Computed values

amorphous HfO2 with 6.7 OH per nm² by r2SCAN+rVV10 (remark: one small patch, and a learned potential made the glass; a thin slab's edges, which may be those of its other face) => VBM vs. vacuum -5.68 eV, CBM energy relative to vacuum -1.40 eV